DFT results

Wulff shape of rock salt (Fm-3m) GaN, with water at a chemical potential of -1.5 eV from a free molecule's energy at 0 K, built from the faces (100), (110) / r2SCAN+rVV10 (remark: not checked against measurements) / fractional surface area of the (100) facets: 0.0 % / fractional surface area of the (110) facets: 100 %